Simulation summary

Co3In2Ni3 in Fmmm / HSE06 (remark: doubtful: it includes the strain energy of another functional's geometry) / mixing energy relative to Ni3In and Co3In in the Pm-3m structure: 33.05 meV per atom